Formula & Symmetry & Case & Method & Remark & Result \\
\hline
normal spinel magnesium orthostannate & Fd$\bar{3}$m, No. 227 & - & optB88-vdW & - & cell volume per atom 11.8 Å^3/atom \\
GaB3P4 & P-43m & - & PBE & - & cell volume per atom 13.8 Å^3/atom \\
Bi2Te3 & R-3m & +1.6% biaxial strain in the (0001) plane, other dimensions held & GFN1-xTB (tight binding) & - & energy relative to the unstrained structure 5.897 meV/atom; average in-plane stress (σ$_{xx}$ + σ$_{yy}$)/2 (tensile > 0) 1.823 GPa \\
LiMg & P$\bar{6}$m2, No. 187 & - & PBE & - & formation energy -0.03 eV atom⁻¹ \\
Au2MoO6Ti & P4/mmm & - & PBE & - & formation energy -1.25 eV atom⁻¹ \\
ordered SnS$_{0.5}$Te$_{0.5}$ & - & 2D form & PBEsol & - & EA 3.64 eV \\
TaWC$_{2}$ & P3m1, No. 156 & under uniaxial strain of -1.2% in the [1$\bar{1}$00] direction & PBE & - & mean strain normal to the load axis 0.456 % \\
rock-salt lanthanum phosphide & Fm$\bar{3}$m, No. 225 & (001)-plane biaxial strain: -1.2% & PBE & without LO-TO splitting & highest-frequency Γ mode without LO–TO splitting 178 cm^-1 \\